Simulation summary

r²SCAN+rVV10 with HSE06 band edges predicts that WS2 on PtTe2 has a CBO (WS2 − PtTe2) of 0.138 eV.
r²SCAN+rVV10 with HSE06 band edges gives 1L-WTeSe/1L-MoSeS a CBO (WTeSe − MoSeS) of 0.417 eV.
r²SCAN+rVV10 with HSE06 band edges predicts that 1L-GaS/1L-Mo0.25W0.75Se2 has a CBO (GaS − Mo0.25W0.75Se2) of 0.085 eV.
r²SCAN+rVV10 with HSE06 band edges gives SnS on BiOBr a CBO (SnS − BiOBr) of 1.865 eV.
r²SCAN+rVV10 with HSE06 band edges predicts that HfSSe on InSe has a CBO (HfSSe − InSe) of -0.699 eV.
r²SCAN+rVV10 with HSE06 band edges gives PtTeS on phosphorene (remark: unreliable, as it has next to no gap) a CBO (PtTeS − phosphorene) of -1.153 eV.
r²SCAN+rVV10 with HSE06 band edges gives MgAl2S4 on PtTeSe a CBO (MgAl2S4 − PtTeSe) of 1.539 eV.
r²SCAN+rVV10 with HSE06 band edges gives WSTe on GaSe a CBO (WSTe − GaSe) of 0.334 eV.